Simulation summary

formula  theory  remark  (-/2-) CTL above the VBM [eV]  (-/2-) CTL below the CBM [eV]  position of the -1/-2 defect transition level relative to E_vac [eV]
free-standing 2H-WTe2 monolayer with an W interstitial inside the layer  dielectric-dependent range-separated hybrid r2SCAN  the defect holds the carrier little better than the perfect sheet does; such values missed their lab check  2.11  -0.21  -3.09